Simulation summary

PdCuAl2 in Fm-3m was studied in MACE-MPA-0 (machine-learned potential), where its formation enthalpy equals -0.5 eV per atom.
tetragonal Bi2Cs2MgSr in P-4m2 was studied in PBEsol, where its calculated E_g equals 0.6 eV.
Neutral W on the Ta site (site 2 of 3) in tetragonal Ta5W3 in P4/mmm (32-atom cell, Ta-rich) was studied in AM05 (remark: doubtful: it includes the strain energy of another functional's geometry), where its E_f equals 0.2 eV.
tetragonal NbTa4W in P4/mmm was studied in MACE-MPA-0 (machine-learned potential), where its formation enthalpy equals 0.0 eV per atom.
Within PBEsol, tetragonal Cu3O6Sr2Y in P4/mmm is found to have a softest optical mode frequency at q = 0 (negative if unstable) of 57.57 cm-1.
A (111)-oriented surface of cubic cesium hexachlorocerate(IV) in Fm-3m (6.1 Å film) was studied in r²SCAN, where its ionization potential equals 7.4 eV.
Zn-site Au in hexagonal Pd2ScZn3 in P6/mmm (1 in 18) was studied in PBEsol, where its mean density of states in a window of roughly ±0.4 eV centred on E_F equals 0.537 states/eV per atom.
Co-site Pt in full-Heusler Co2FeSi (1 in 16) was studied in HSEsol, where its mean density of states in a window of roughly ±0.4 eV centred on E_F equals 0.114 states/eV per atom, its spin polarization near E_F equals 98.58 %, its net spin magnetisation per cell equals 49 μ_B and its max. atomic spin moment m_s equals 3.350 μ_B.
Within HSE06, a (110)-oriented surface of tetragonal Fe5NiPd2Pt2 in P4mm (3.7 Å film) is found to have an electron work function of 4.6 eV.
The (100) surface of ZrPt7Si2 in I4/mmm (6.0 Å film) was studied in optB88-vdW (remark: doubtful: it includes the strain energy of another functional's geometry), where its surface formation energy equals 2.1 J/m2.
monoclinic scandium oxyiodide in C2/m was studied in HSE06+D3, where its average spacing between adjacent layers equals 9.838 Å.
BaNiGa3 in I4mm was studied in r²SCAN, where its V/N equals 21 Å³/atom.
Within PBEsol, neutral C in an interstitial position in tetragonal Ga2In4LaPd in P4/mmm (32-atom cell) is found to have a mean density of states in a window of roughly ±0.4 eV centred on E_F of 0.337 states/eV per atom.
A (001)-oriented surface of monoclinic Au3Cu2 in C2/m (4.5 Å film) was studied in HSE03+SOC (remark: doubtful: it includes the strain energy of another functional's geometry), where its surface formation energy equals 1.2 J/m2. When Cu0.4Au0.6 (alloy) is measured, the mean surface energy is 0.91 J/m² (1123 K).
Within PBEsol, the (100) surface of AuCu2Zn in I4/mmm (7.5 Å film) is found to have an electron work function of 4.6 eV.
Within HSE06, a (0001)-oriented surface of rhombohedral Bi8Pd3Pt in R-3 (11.7 Å film) is found to have a mean density of states in a window of roughly ±0.2 eV centred on E_F of 0.358 states/eV per atom.